Calculated properties

At the r2SCAN level, a neutral C interstitial (C_i) in ordered Hf0.25Zr0.75 [Pmm2, #25] (32-atom supercell) shows a largest shift of a host atom of 0.047 Å.
At the r2SCAN level, a neutral N interstitial in YTi2Al4 [I4/mmm] (28-atom cell) shows a largest shift of a host atom of 0.398 Å.
According to r2SCAN, a neutral C self-interstitial (C_i) in C1 Hf1 S1 Zr1 [P-3m1, #164] (32-atom supercell) has a largest shift of a host atom of 0.650 Å.
According to r2SCAN, a neutral La vacancy in LaRhSiN [P4/nmm] (32-atom cell) has a largest shift of a host atom of 0.188 Å.